DFT results

Ni2Si (Pnma, orthorhombic), yttrium substituting for silicon, chemical potentials bounded by the elemental phases or spontaneous vacancy formation, competing compounds not considered
functional: optB86b-vdW on r2SCAN geometries
remark: not checked against measurements
defect formation energy of dissolved Y, Ni-rich chemical potentials, bulk Y reference: 0.13 eV
defect formation energy of dissolved Y, Si-rich chemical potentials, bulk Y reference: 1.74 eV

Aurivillius-phase SrBi2Ta2O9 (Cmc2_1, orthorhombic), tungsten substituting for strontium
functional: r2SCAN
shortest W–O bond length, q = +1: 2.06 Å
tungsten displacement from the lattice site in the +1 charge state: 1.12 Å
shortest W–O bond length, q = 0: 2.06 Å
tungsten displacement from the lattice site in the 0 charge state: 1.20 Å

hafnon (HfSiO4), silicon–lanthanum complex (Si_Hf–La_Hf), charge -2, spin 1/2, about C1 symmetry, nucleus: O with 1 Si at 1.63 Å and 1 Hf at 2.09 Å, 2.2 Å from the atom with the most spin
functional: r2SCAN on HSE06 geometries
spin-up minus spin-down electron count in the atom's Voronoi cell: 0.054 electrons

Y on W's site in amorphous Ni55W45, mean over sites
functional: RPBE on r2SCAN geometries
remark: not checked against measurements; a learned potential made the glass; only 1 site gave a value; sites were chosen for an easy hop of the host's atom
Eb(solute–V_W), neighbouring pair, positive for attraction: 0.83 eV

α-cristobalite SiO2(101) surface with 4.9 single silanol groups per nm², C atom (in a molecule with no bond to the surface; bonded to 3 H and C; one of 3 alike) of intact adsorbed tBuOH, adsorption density 0.61 nm⁻²
functional: PBEsol ΔSCF on r2SCAN+rVV10 geometries
remark: not checked against measurements
core-level C 1s binding-energy shift (relative to C bonded to 3 H and C in gaseous tBuOH): 0.11 eV

Ge(111):H, one H on each top Ge atom, after substituting Cl for 2.4 H per nm², surface unit cell of 1.25 nm²
functional: r2SCAN+rVV10
remark: this method missed its lab check on level shifts
modification-induced vacuum level shift, measured against the potential deep inside the slab: 0.85 eV

a 6-atom Cu cluster on bare monoclinic WO3(001), lowest flat-lying form
functional: r2SCAN+rVV10
remark: the flat form isn't level
shortest intracluster Cu–Cu distance: 2.27 Å
shortest distance to a surface O atom: 1.88 Å
total Bader charge of the cluster: 1.83 e
ms of the cluster (Hirshfeld, net): 0.0 Bohr magnetons
E_adh, frozen free-cluster reference (positive = bound): 7.62 eV

gas-phase ligand exchange Al(CH3)2Cl + Al(N(CH3)2)3 → Al(N(CH3)2)(CH3)Cl + Al(N(CH3)2)2(CH3)
functional: ωB97X-D3(BJ)
Al–C bond distance (reacting bond, first reactant): 1.94 Å
Mayer bond order of the first reactant's reacting aluminum–carbon bond: 1.10
Hirshfeld atomic charge on aluminum in reactant 1: 0.58 e
length of the reacting Al–N bond in the second reactant: 1.78 Å
Mayer bond order of the second reactant's reacting aluminum–nitrogen bond: 1.11
Al Hirshfeld charge (reactant 2): 0.58 e

near-interface V_O–F defect in the o-Hf0.5Zr0.5O2(100)/a-SiO2 stack, 1.8 Å beyond interface 1, inside orthorhombic Hf0.5Zr0.5O2
functional: TASK
remark: one site in one model; one charge is only metastable; the same calculation in HSE06 missed its lab check
thermodynamic transition level (0/-1) with respect to the valence band maximum of orthorhombic Hf0.5Zr0.5O2: 5.28 eV

amorphous In-Ga-Zn oxide (In:Ga:Zn = 5:1:6), O atom (bonded to 2 In, 1 Ga and 1 Zn; 3.94 Å from the defect) at an O vacancy with one H 2.7 Å away (charge -1; as H on metal; the missing O was bonded to 1 In and 3 Zn; the metals nearest to the vacant site are Zn at 1.6 Å, Zn at 1.8 Å, In at 2.0 Å, Zn at 2.2 Å and Zn at 3.1 Å)
functional: HSE06 on r2SCAN geometries
remark: such values missed their lab check; a learned potential made the glass; it may ionize in a larger cell; metals trap two of the electrons, and in HSE06 such forms are almost never as stable as charge +1
¹⁷O quadrupole coupling constant (C_Q): 3.39 MHz

CoSi2 (Fm-3m, cubic), decohesion at a (111) layer of nitrogen atoms substituting for silicon, fluorite lattice, N sheet at 2.05 per nm² = 1 per 4 2D primitive cells, neutral cell, interplanar spacing at the cut 1.53 Å, Si termination on both cleaved faces
functional: RPBE on rescaled r2SCAN geometries
remark: not checked against measurements; may be of another magnetic state
change in relaxed work of separation per N atom (bulk-to-surface segregation energy, negative if embrittling): -1.83 eV
relative shift of the relaxed separation work from the pure-crystal value: -22.3 %
relaxed work of separation W_sep (both surfaces combined): 2.04 J m⁻²

Si0.5Ge0.5(100)-(2×1), with one F on each dimer atom, etch step (*Si)GeF3 + HF(g) → *SiH + GeF4(g) (HF breaking the last Ge-Si back bond; once the site has reacted with 2 F2), at the Ge that starts bonded to F at 1.70, F at 1.76, F at 1.76, F at 2.27 and Si at 2.37 Å, whose 2.37 Å bond breaks, 1.22 nm² cell
functional: r2SCAN+rVV10
remark: one random arrangement of the alloy
Δμ⊥ per cell (initial surface → TS, outward positive): 0.01 e Å
net charge on the reacting Si atom at the transition state from Hirshfeld population analysis: -0.02 e
net charge on the reacting Ge atom at the transition state from Hirshfeld population analysis: 0.58 e
net charge on the reacting F atom at the transition state from Hirshfeld population analysis: -0.11 e
net charge on the reacting H atom at the transition state from Hirshfeld population analysis: 0.04 e

w-AlN, ruthenium substituting for aluminum, charge -1, spin 1, about C3v symmetry, nucleus: N with 3 Al at 1.82 to 1.85 Å and 1 Ru at 2.12 Å, 2.12 Å from the atom with the most spin, mean of 3 alike
functional: PBEsol on HSE06 geometries
remark: the ground state is unsure
¹⁴N isotropic hyperfine coupling constant: 2.66 MHz
axial part b of the ¹⁴N hyperfine interaction (A∥ = a_iso + 2b): -1.58 MHz
¹⁴N nuclear quadrupole coupling constant: 1.13 MHz
spin-up minus spin-down electron count in the atom's Voronoi cell: 0.128 electrons

SiH3 adsorbed on (110)-oriented molybdenum after prior adsorption of 2.3 C₅H₅ groups per nm², 1.75 nm² surface supercell
functional: rev-vdW-DF2
minimum adsorbate–surface Si–Mo distance: 2.49 Å
minimum adsorbate–surface H–Mo distance: 1.86 Å
d_max(Si-H) within the adsorbate: 1.74 Å

monoclinic ZrO2 (P2_1/c, monoclinic), hafnium–carbon complex (Hf_Zr–C_O), q = -1, S = 1/2, 4-fold coordinated O site with a mean Zr–O distance of 2.21 Å, approximate C1 symmetry
functional: DD-PBE0 on HSE06 geometries
remark: this charge is never the stable one
spin population summed over all C atoms: 0.69 electrons
spin population summed over all Hf atoms: 0.00 electrons
spin population summed over all O atoms: 0.18 electrons
spin population summed over all Zr atoms: 0.13 electrons

hydroxylated hexagonal La2O3(0001) (10.0 OH/nm²), C atom (in C4H10Al; bonded to 2 H, C and Al; one of 2 alike) of the adsorbed product of the step O-H* + AlEt3 → O-AlEt2* + C2H6, adsorption density 0.83 nm⁻²
functional: r2SCAN on r2SCAN+rVV10 geometries
remark: one of several forms of this termination; the surface is metastable, as it has a lower form; the product may have lower forms; a little less sure, as it converged slowly
Q_Bader of C (final state, incl. core-hole charge): -1.27 e
increase in the adsorbate's Bader electron population with the core hole (an overestimate of the charge transfer): 0.12

amorphous InGaO_x (In/Ga = 2/1), O atom (bonded to 2 In and 2 Ga; 3.89 Å from the defect) at an O vacancy (charge +2; the missing O was bonded to 3 In and 1 Ga; nearest metals In at 2.3 Å, Ga at 2.4 Å, In at 2.5 Å, In at 3.2 Å and Ga at 3.5 Å)
functional: r2SCAN
remark: not checked against measurements; a learned potential made the glass; without the cell's charged background, about 0.2 eV higher per unit of positive charge; with the core hole its sign may differ
initial-state O 1s core-level binding energy shift relative to the O average in the defect-free film: 0.72 eV
initial-state chemical shift of the O 1s XPS binding energy from the same atom's defect-free value: 0.47 eV

adsorbate-free Cu (111) facet, Al atom (bonded to O and 2 C, and to 2 Cu of the surface) of intact adsorbed AlMe2(OiPr), adsorption density 0.67 nm⁻²
functional: RPBE ΔSCF on r2SCAN+rVV10 geometries
remark: its lab check passed, but had no case like this; its calibration, in a metal, may not carry over
binding energy of the Al 2p3/2 photoemission line (zero at the Fermi level, calibrated using one measured line): 72.36 eV

V_N defect in the interface region of Al2SiO5 on GaN(0001), 3.5 Å into the GaN from interface 2 (N-face (000-1) GaN against Al2SiO5), site bonded to 4 Ga
functional: r2SCAN
remark: one site in one model; not converged with the cell's size; an unsure charge correction; the same calculation in HSE06 missed its lab check
effective U for charge state +2: -0.47 eV
effective U for charge state +1: 2.09 eV

one adsorbed nickel atom at a step with a triangular microfacet (B type) on the (111) surface of aluminum
functional: transition-state theory on PBEsol with r2SCAN+rVV10's prefactor
remark: the same calculation in r2SCAN+rVV10 missed its lab check on barriers; the adatom is metastable, as it's lower once it enters or rearranges the surface
per-path rate constant for interlayer hopping down the step at 25 °C: 160000 s⁻¹
per-path rate constant for interlayer hopping down the step at 100 °C: 4.8e+06 s⁻¹
per-path rate constant for interlayer hopping down the step at 250 °C: 2.3e+08 s⁻¹
per-path rate constant for interlayer hopping down the step at 400 °C: 1.9e+09 s⁻¹

W(NtBu)2(NMe2)2 adsorbed on fluorinated rutile SnO2(110), with 4.7 terminal F and 4.7 bridging F per nm², adsorbed as the whole molecule, 0.58 per square nanometre
functional: r2SCAN+rVV10
remark: not checked against measurements; the gap nearly closes, so it's sensitive to the cell and method; depends on the slab's thickness
E_slab+ads − E_slab − E_ads,free: -1.88 eV

[Sn(CH2N5)(CH3N5)(OH)](aq), distorted trigonal pyramidal, singlet, ligand bound by 2 ring N, protonated at ring N; ligand, in any protonation state: 5-aminotetrazolate
functional: ωB97M-V/SMD//B3LYP-D4 with no outer waters
HOMO level: -8.755 eV
LUMO level (possibly a diffuse orbital): 0.660 eV
continuum solvation free energy ΔG_solv: -152.5 kJ/mol
dipole moment μ: 18.86 D

clean β-Ga2O3(010) surface, surface Ga atom (bonded to 3 O, and to C of the adsorbate; 0.1 Å above the adsorbate-free surface's top heavy atom; one of 2 alike) beside reacted AlEt3 (split into C4H10Al (on Ga and O) and C2H5 (on Ga)), adsorption density 0.73 nm⁻²
functional: r2SCAN ΔSCF on r2SCAN+rVV10 geometries
remark: its lab check passed, but had no case like this; the surface is metastable, as it has a lower form; other products may be lower
XPS chemical shift of Ga 2p3/2 from the substrate component: -0.31 eV
Ga 2p3/2 CLS in the initial-state approximation, relative to the substrate peak: -0.13 eV
Ga 2p3/2 final-state shift vs. the substrate line: -0.18 eV

Si(100)-(2×1) with the dangling bond of each dimer atom saturated by H, band of the bend of SiH bonded to three Si (2 modes per cell) at the reacting site before the step Si-H* + SiPh(OMe)3 → Si-SiPh(OMe)2* + MeOH, 1.2 nm² supercell
functional: PBEsol
intensity-weighted mean harmonic frequency: 583 cm-1